DFT results

Mg$_3$SiO$_4$F$_2$ norbergite was studied in hybrid DFT (HSE06), where its calculated least direct gap equals 7.25 eV.
PtCd$_2$O$_4$ (space group #55) was studied in hybrid DFT (HSE06), where its calculated least direct gap equals 2.15 eV.
Within hybrid DFT (HSE06), RuNiLaSrO$_6$ (space group #7) is found to have a calculated least direct gap of 2.67 eV.
Mg2ZnP2 (space group P3m1) was studied in hybrid DFT (HSE06), where its calculated least direct gap equals 2.24 eV.
Within hybrid DFT (HSE06), TiSb12O20 (space group I23) is found to have a calculated least direct gap of 3.71 eV.
Within hybrid DFT (HSE06), Ga$_3$SiCN$_3$ (space group #156) is found to have a calculated least direct gap of 3.48 eV and a calculated band gap with spin-orbit coupling of 3.47 eV.
Within hybrid DFT (HSE06), AlGeTe$_3$ (space group #162) is found to have a calculated least direct gap of 1.78 eV.
Within hybrid DFT (HSE06), anti-Ruddlesden–Popper Ca$_4$As$_2$O (space group #139) is found to have a calculated least direct gap of 2.19 eV.